First-principles data

Task: estimate the r2SCANh result for β-strontium cyanamide.
Answer: theoretical bandgap 4.2 eV

Q: What does DFT (r2SCAN) give for K6Cd3V4S16 [I-43d]?
A: The formation energy per atom is -1.1 eV atom⁻¹.

Task: estimate the DFT (r2SCAN) result for LuScMo2C4 [P-3m1, no. 164].
Answer: magnetic moment per atom 0.0 Bohr magnetons per atom

Task: estimate the at 0 K, the Pockels tensor result for AgGeTaO$_5$ [C2/c, #15].
Answer: max. clamped EO coefficient r$_{ij}$ 0.00 pm/V, max. n³r^S/ε (ε parallel to the field) 0.00 pm/V and clamped (n³r)_max 0.0 pm/V

Q: What does DD-r2SCANH with spin-orbit coupling give for Rb$_3$K$_3$BaHfNb$_6$O$_{21}$ [R3, #146]?
A: The E$_g$^dir − E$_g$ (DD-r2SCANH) is 0.13 eV.

Task: estimate the strained cells' levels (r2SCAN, without spin-orbit coupling) result for Cu$_3$Au$_3$Ta$_2$Se$_8$ [R3m, #160] (temperature: 600, bands: hse06, carriers: holes, doping: 19).
Answer: valence-band deformation potential 1.1 eV

As measured, MoS2 (P63/mmc) has a thermal conductivity of 52 W/(m K) (298 K, few-layer).
Task: estimate the Boltzmann equation in r2SCAN+rVV10 result for molybdenum disulphide [P6$_3$/mmc, #194] (temperature: 300) (remark: relaxed again to a volume 9% larger than its try's).
Answer: isotropically averaged lattice contribution to the thermal conductivity at 300 K (vdW-corrected r2SCAN) 68.0 W/m·K, 300 K lattice thermal conductivity (LTC) in the lowest-κ direction from r2SCAN Boltzmann transport calculations 4.29 W/m·K, κ$_{ph}$ anisotropy ratio (max/min, 300 K, r2SCAN-BTE) 23.29, mean ratio of phonon line width to phonon frequency at 300 K (DFT-BTE, r2SCAN) 0.19 % and coherence fraction κ$_C$/(κ$_P$ + κ$_C$) at 300 K from r2SCAN BTE calculations 0.05 %

Task: estimate the DFT (r2SCAN) result for Cs$_6$O [Fd$\bar{3}$m, #227].
Answer: theoretical density 1.88 g/cm³, ΔE vs. competing phases 39 meV per atom, E$_{coh}$ per atom 1.47 eV atom⁻¹ and DOS at the Fermi level 0.66 per eV per atom